At the r²SCAN level, In2Al4P3Sb3 [P3m1] shows a calculated electronic gap between occupied and empty levels of 0.038 eV.
According to PET-OMat-S (machine-learned potential), a (110) slab of B2 PtAl [Pm-3m] (4.3-Å-thick slab) has a surface energy σ of 1.1 J m-2.
At the PBEsol level, a (001) slab of WAg [Cmme] (9.3-Å-thick slab) shows a DOS within ~0.2 eV of EF of 0.595 states/eV per atom.
At the r²SCAN level, the (110) surface of Rh7In3 [C2/m] (7.7 Å film) shows an average nearest-neighbor distance of 2.626 angstrom, a height difference between the highest and lowest nuclei in the film of 6.570 angstrom and a minimum atomic pair distance r_min of 2.529 angstrom.
At the vdW-DF level, a H dopant on an O site in akimotoite (magnesium metasilicate) [R-3] (on 1 of 42 sublattice sites) shows a total spin magnetic moment of the cell of 1 μB and a maximum local spin moment of 0.320 μB.
According to PET-MAD-S 1.6 (machine-learned potential), InAl2NAs2 [Cm] has a softest optical mode frequency at q = 0 (negative if unstable) of 82.94 cm-1.
According to PBEsol+DMFT, neutral H at an interstitial site in BaMnS2O8 [R-3] (cell size N_atoms = 36) has a largest long-lived d-shell local moment in the paramagnetic state of 4.887 μB and a largest instantaneous d-shell magnetic moment of 4.899 μB.
At the PBEsol level, a neutral Zr-on-Fe antisite in CaZrFe4Si4 [P4/mmm] (40-atom cell, from the pure elements) shows a ΔEf of 1.7 eV.